First-principles data

## Sn2BaO3 in C2/c, #15
r2SCAN + spin-orbit coupling results
undoped Seebeck coefficient at 600 K in the density-of-states scattering model: 27 μV K⁻¹

## SiC(111)B [F-43m]/GdVO4(110) [I41/amd]
r2SCAN+rVV10 results
work of separation: 1.44 J/m^2
shortest interatomic distance across the interface: 1.65 Å
interfacial dipole shift: 0.00 eV

## Co7Cr in P-6m2, #187
r2SCAN + spin-orbit coupling results
orbital contribution to the Cr magnetic moment with spins oriented along the a axis: -0.002 μ_B

## Ba7ZrB6O18 in R-3, #148, La_Ba defect, Wyckoff site 3a, (x, y, z) = (0, 0, 0), atomic chemical potentials minimizing the defect formation energy
r2SCAN with HSE06 band edges results
remark: further charges may be stable
defect formation energy of the +1 charge state for E_F at the valence band edge: -3.64 eV
defect formation energy of the 0 charge state for E_F at the valence band edge: 0.70 eV

## AlCoFeSi in F-43m, #216
DFT-r2SCAN results
remark: The state that began with all its spins parallel has moments of quite other sizes, and lies 19 meV per spin above this order in r2SCAN, which is far less than in the model. So its spins don't follow the model, and none of these values can be relied on
antiferromagnetic-to-paramagnetic transition temperature: 115 K
MFA critical temperature T_c: 182 K
Weiss constant θ: -190 K
bandwidth of the spin-wave dispersion: 291 meV
maximum magnon velocity v_max: 110 km s⁻¹
minimum spin-wave velocity: 53 km s⁻¹

## Al2InCa5 in I4/mcm, #140
DFT-r2SCAN results
Al quadrupolar coupling constant C_Q (absolute value): 9.15 MHz
highest Al NQR frequency: 2.71 MHz

## CoW2 in I4/mcm, #140
r2SCAN + spin-orbit coupling results
magnetocrystalline anisotropy energy: 0.40 meV per magnetic atom

## Ta3WP6O24 in R3, #146, calculated at 300 K
r2SCAN+U results
lattice thermal conductivity along the a axis: 1.8 W/(m·K)
κ_ph ∥ b: 1.8 W/(m·K)
lattice thermal conductivity along [001]: 1.5 W/(m·K)

## CrRhPt in I4mm
DFT-r2SCAN results
EFG tensor eigenvalue V_zz for Pt: 9.38 ×10²¹ V/m²
quadrupole asymmetry parameter for platinum: 0.16

## SnS(100) [Pnma]/SiGe(110) [F-43m] heterostructure
r2SCAN+rVV10 with HSE06 band edges results
remark: this method missed its lab check
conduction band offset E_c(SnS) − E_c(SiGe): -0.33 eV

## Co3Zr2Mg in P4/mmm, #123
r2SCAN + spin-orbit coupling results
magnetocrystalline anisotropy constant: 0.041 MJ/m³
magnetocrystalline anisotropy energy: 0.0081 meV per magnetic atom

## V2O5 in Pnma, #62
r2SCAN+rVV10 and r2SCAN results
effective mass of the hole polaron: 6.3 m₀

## InGa5As4 in R3m, electrons
r2SCAN + spin-orbit coupling results
remark: The undoped crystal's own electrons and holes change the coefficient by 10 μV/K or more up to 10²¹ per cm³ at 300 K, up to 10²¹ at 600 K and up to 10²¹ at 900 K, and the second set's often at heavier doping and lower temperature too. Those values hang on the overlap, and on giving electrons and holes the same relaxation time. r2SCAN can close a real gap. HSE06 gives these bands no gap
peak τ-scaled power factor σS²/τ at room temperature: 0.23 ×10¹⁰ W/(m K² s)

## Zn2Au2Sr in I4/mmm, #139
DFT-r2SCAN results
Au quadrupolar coupling constant C_Q (absolute value): 176 MHz
highest Au NQR frequency: 87.8 MHz

## PtF4 in Fdd2, Mn on Pt's site
r2SCAN with HSE06 band edges results
trap depth E_c − E_t (0/1-): 0.47 eV

## orthorhombic TiLa2O5, Nb_Ti defect
DFT-HSE06 results
trap depth E_c − E_t (0/1-): 0.58 eV